[HSE06 hybrid DFT] diffusion of the Ge interstitial or interstitialcy along the Σ7 (321)[-111] symmetric tilt grain boundary in diamond-cubic Si, charge state 0 (remark: not checked against measurements): energy of segregation of the defect from the Si bulk (negative when exothermic) = -2.69 eV
[r²SCAN-D4//ωB97X-D3(BJ)] the gas-phase dissociation AlMe(OH) → AlMe + OH (remark: not checked against measurements): dissociation energy at 0 K = 4.18 eV
[LAK on r²SCAN geometries] amorphous InGaZnO_x (In/Ga/Zn molar ratio 1/1/2), O atom (bonded to 1 In, 1 Ga and 2 Zn; 2.81 Å from the defect) at an O vacancy holding two H (charge +2; as one H on metal and a hydroxyl; the missing O was bonded to 3 In and 1 Zn; nearest metals Zn at 1.9 Å, In at 2.0 Å, In at 2.3 Å, In at 2.9 Å and Zn at 3.7 Å) (remark: such values missed their lab check; a learned potential made the glass): ¹⁷O QCC (C_Q) = -2.16 MHz
[ωB97M-V//PBE0-D3(BJ)] gas-phase reaction Ru(acac)3 + H2O → Ru(OH)(acac)2 + Hacac, acac: acetylacetonato (remark: not checked against measurements): ΔrH(298 K) = 144.4 kJ mol⁻¹, free energy change ΔG for the reaction at 298 K, 1 bar = 126 kJ mol⁻¹, free energy change ΔG for the reaction at 500 K, 1 bar = 111 kJ mol⁻¹, free energy change ΔG for the reaction at 700 K, 1 bar = 97 kJ mol⁻¹
[r²SCAN with semicore states] amorphous In-Ga-Zn oxide (In:Ga:Zn = 3:1:2), Zn atom (bonded to 4 O at 1.94 to 1.99 Å), defect-free, quenched sample 3 (remark: such values missed their lab check; a learned potential made the glass): ⁶⁷Zn quadrupole coupling constant (C_Q) = -8.4 MHz
[PBEsol ΔSCF on HSE06 geometries] amorphous SiO2 film on amorphous InGaZnO4, Si atom (bonded to 4 O at 1.58 to 1.76 Å; 3.0 Å from the defect's centre; 5.4 Å into the amorphous SiO2 from the interface) at an O vacancy (charge +2; 3.0 Å into the amorphous SiO2 from the interface) in a stack (remark: atoms' shifts narrowly missed their lab check; one small model of the interface; includes a wider rearrangement of the stack; atoms move off their sites; the frozen core made Si's shifts 12% too large in test molecules; not converged with the cell's size): Si 2p core-level shift relative to the same atom in the defect-free structure = 1.49 eV, Si 2p chemical shift due to initial-state effects, relative to the same atom in the defect-free system = 1.54 eV
[r²SCAN on r²SCAN+rVV10 geometries] pristine TiN (100) facet, N atom (in C2H6N; bonded to 2 C, and to Ti of the surface) of the adsorbed product of the step SiMe3(NMe2) → SiMe3* + NMe2*, adsorbed at an areal density of 0.86/nm² (remark: the product may have lower forms; the hole is probably overscreened in this small cell): atoms-in-molecules (AIM) charge on N with the core vacancy present and its charge counted = -1.19 e, Bader electrons gained by the adsorbate upon core-hole creation (overestimates the charge transfer) = 0.50
[ωB97M-V/SMD//B3LYP-D4 with no outer waters] aqueous [RuO3(OH)2]²⁻, trigonal bipyramidal, triplet: smallest Wiberg bond order between Ru and an oxo ligand = 1.23, WBI_max(Ru=O) = 1.24, bond order between ruthenium and coordinated OH⁻ from Wiberg analysis = 0.41